Calculated properties

Crystal & Space group & Theory & Result \\
\hline
C$_{14}$H$_{15}$N$_{5}$S$_{2}$ & P$\bar{1}$ & r2SCAN+rVV10 shifted to the HSE06 gap & principal refractive index at 589 nm (23° from a) 1.74; index of refraction at 589 nm along a principal axis tilted 41° from b 1.96; index of refraction at 589 nm along a principal axis tilted 52° from b 2.19 \\
SrNdAgS$_{3}$ & C2/m & r2SCAN shifted to the HSE06 gap & principal refractive index at 589 nm (4° from a) 2.57; refractive index at 589 nm for light polarized nearly perpendicular to the ab plane 2.63; refractive index for 589 nm light polarised parallel to the b-axis 2.65 \\